Computed values

According to r2SCAN, from the optical spectrum, Li2Hg2In (P4/mbm) has a plasma frequency of the Drude term of 6.51 eV.

At the r2SCAN, from the optical spectrum level, KBa3F6 (R-3m) shows a plasma frequency of the Drude term of 1.81 eV.

At the r2SCAN, from the optical spectrum level, CaGaGe (P63/mmc) shows a plasma frequency of the Drude term of 2.24 eV.

According to r2SCAN, from the optical spectrum, MgHgCd (I4mm) has a plasma frequency of the Drude term of 6.94 eV.

According to r2SCAN, from the optical spectrum, BiSb2Te (P-3m1) has a plasma frequency of the Drude term of 2.60 eV.

At the r2SCAN, from the optical spectrum level, CuAu-type NaBi shows a plasma frequency of the Drude term of 7.54 eV.

According to PBEsol, from the optical spectrum, CaPdZn4 (P-6m2) (wavelength: 532, thickness: 10) has a plasma frequency of the Drude term of 6.09 eV.

According to PBE, from the optical spectrum, BaPd2Te2 (I4/mmm) (wavelength: 633, thickness: 10) has a plasma frequency of the Drude term of 3.80 eV.

At the r2SCAN+rVV10, from the optical spectrum level, LiSrBi2I (P4/nmm) shows a plasma frequency of the Drude term of 6.08 eV.

At the r2SCAN, from the optical spectrum level, YNiSn (P-62m) shows a plasma frequency of the Drude term of 2.85 eV.

At the PBEsol, from the optical spectrum level, LiMg2In2 (Cmcm) (wavelength: 300, thickness: 10) shows a plasma frequency of the Drude term of 6.45 eV.

At the r2SCAN, from the optical spectrum level, BaZn2Sn2 (P4/nmm) shows a plasma frequency of the Drude term of 4.65 eV.